Simulation summary

[r²SCAN+rVV10] gaseous aluminium trichloride dimer (Al2Cl6), Cl atom (bonded to Al; one of 4 alike), isolated molecule: bond length Cl-Al = 2.07 Å